Calculated properties

Task: estimate the PBEsol result for a 2D slab of BiSbSe3 (-2% in-plane biaxial strain).
Answer: ionization potential 5.42 eV

Task: estimate the PBE result for a 2D slab of GeS (remark: doubtful: it relaxed to a cell whose proportions differ from the given one's by over 8%).
Answer: calculated minimum direct band gap 1.881 eV

Q: What does PET-MAD-S 1.6 (machine-learned potential) give for Cd2SnMgO4 (P4mm) (at 7.5 GPa)?
A: The V/N is 13.0 Å3/atom.

In the lab, unstrained TiO2 (phase not stated) shows a refractive index of 2.58. In the lab, unstrained TiO2 (rutile, P42/mnm) shows an electronic permittivity of 7.33 (low temperature).
Task: estimate the PBEsol result for TiO2 (Fd-3m) (ε_biax = -2.25% in the (110) plane).
Answer: average high-frequency dielectric constant 3.225 and orientationally averaged refractive index in the long-wavelength limit 1.796